When Si5GeC6 in P31m is calculated with GFN1-xTB (tight binding), the GeC–SiC mixing energy (P-6m2 endmembers as reference) is -33.20 meV atom⁻¹.
We ran GFN1-xTB (tight binding) on ordered Si0.5Ge0.5C in P31m and found that its GeC–SiC mixing energy (P-6m2 endmembers as reference) is -60.28 meV atom⁻¹.